Simulation summary

When CaGa4 (space group C2/m, no. 12) is calculated with DFT (r2SCAN), the nearest neighbours (Ga–Ga) is 2.46 Å and the nearest neighbours (Ca–Ga) is 3.22 Å.
We ran r2SCAN+rVV10 on RbMgAuS2 (space group Cmme, no. 67) and found that its nearest neighbours (Au–S) is 2.32 Å, its nearest neighbours (Mg–S) is 2.48 Å and its nearest neighbours (Rb–S) is 3.36 Å.
We ran DFT (r2SCAN) on CsCu3TiS4 (space group P21/m, no. 11) and found that its nearest neighbours (Ti–S) is 2.22 Å, its nearest neighbours (Cu–S) is 2.28 Å and its nearest neighbours (Cs–S) is 3.60 Å.
When CaSn2P2 (space group P63/mmc) is calculated with r2SCAN+rVV10, the nearest neighbours (Sn–P) is 2.67 Å and the nearest neighbours (Ca–P) is 2.91 Å.
When SrSbS2F (space group P4/nmm, no. 129) is calculated with r2SCAN+rVV10, the nearest neighbours (Sb–S) is 2.38 Å and the nearest neighbours (Sr–F) is 2.46 Å.
We ran DFT (r2SCAN) on Ag2ZnGaS4 (space group I-4, no. 82) and found that its nearest neighbours (Ga–S) is 2.28 Å, its nearest neighbours (Zn–S) is 2.32 Å and its nearest neighbours (Ag–S) is 2.51 Å.
When Y8AuGe3Te4 (space group R-3m, no. 166) is calculated with r2SCAN+rVV10, the nearest neighbours (Y–Ge) is 2.89 Å, the nearest neighbours (Y–Au) is 2.95 Å and the nearest neighbours (Y–Te) is 3.09 Å.
We ran DFT (r2SCAN) on Cs2S2O7 (space group C2/c) and found that its nearest neighbours (S–O) is 1.45 Å and its nearest neighbours (Cs–O) is 3.05 Å.
When BaBiSe3 (space group P212121, no. 19) is calculated with r2SCAN+rVV10, the nearest neighbours (Se–Se) is 2.50 Å, the nearest neighbours (Bi–Se) is 2.70 Å and the nearest neighbours (Ba–Se) is 3.19 Å.
When RbK(BF4)2 (space group R-3m, no. 166) is calculated with DFT (r2SCAN), the nearest neighbours (B–F) is 1.40 Å, the nearest neighbours (K–F) is 2.67 Å and the nearest neighbours (Rb–F) is 3.08 Å.
When Sc3Sb (space group Pmmn) is calculated with DFT (r2SCAN), the nearest neighbours (Sc–Sc) is 2.97 Å and the nearest neighbours (Sc–Sb) is 3.04 Å.
When ZnFeGe2O6 (space group P21/c, no. 14) is calculated with r2SCAN+U, the nearest neighbours (Ge–O) is 1.72 Å, the nearest neighbours (Zn–O) is 1.95 Å and the nearest neighbours (Fe–O) is 2.06 Å.
We ran DFT (r2SCAN) on Y3CF3 (space group R-3, no. 148) and found that its nearest neighbours (Y–F) is 2.35 Å and its nearest neighbours (Y–C) is 2.48 Å.
We ran DFT (r2SCAN) on GdMgCuAs2 (space group P3m1) and found that its nearest neighbours (Cu–As) is 2.51 Å, its nearest neighbours (Mg–As) is 2.55 Å and its nearest neighbours (Gd–As) is 2.89 Å.
We ran DFT (r2SCAN) on CaPt3Si (space group I4mm, no. 107) and found that its nearest neighbours (Pt–Si) is 2.25 Å and its nearest neighbours (Ca–Pt) is 2.98 Å.
When Rb4AgBr3 (space group Cmmm) is calculated with r2SCAN+rVV10, the nearest neighbours (Rb–Br) is 3.40 Å and the nearest neighbours (Rb–Ag) is 3.50 Å.